First-principles data

Q: What does DFT-r2SCAN give for rhombohedral SnNb$_2$O$_6$ (tin niobium oxide) [R3m]?
A: The maximum e$_{33}$ over all directions is 3.73 C/m², the maximum longitudinal piezoelectric coefficient d$_{33}$* is 42.4 pC/N, the absolute value of the hydrostatic piezoelectric charge coefficient is 28.0 pC/N, the effective g$_{33}$ along the optimum direction is 99.4 mV m/N and the highest electromechanical coupling constant K² (thickness mode) is 37.2 %.

Q: What does DFT-r2SCAN give for cubic intermetallic CrRh$_3$ [Pm$\bar{3}$m] (at 300 K)?
A: The 50% thermal conductivity accumulation frequency is 127 cm⁻¹ and the 90% thermal conductivity accumulation frequency is 184 cm⁻¹.